At the DFT (PBEsol) level, a neutral Ag vacancy defect (site 1 of 3) in Al3Ag3Co (space group R3m) (28 atoms per supercell) shows a density of electronic states g(E) within roughly 0.4 eV on either side of the Fermi level of 0.538 states/eV per atom and a spin polarization near E_F of -25.67 %.

According to HISS, W at the Nb position in NbTa2CN2 (space group P3m1) (site fraction 1/4) has a density of electronic states g(E) within roughly 0.4 eV on either side of the Fermi level of 0.300 states/eV per atom.

At the r2SCAN meta-GGA level, Sb at the S position (site 1 of 2) in a sheet of ZrS2Br2 (doped with 25% antimony) shows a net μ_spin per cell of 1 μB and a highest spin magnetic moment among all atomic sites of 0.175 μB.

According to MACE-MPA-0 (machine-learned potential), a neutral N vacancy defect (next to 1 Cr, 4 Nb and 1 Ta) in Cr5NbTa2N4 (space group P4mm) (48-site supercell, all Δμ = 0 relative to the elemental phases) has an energy of formation of 2.2 eV.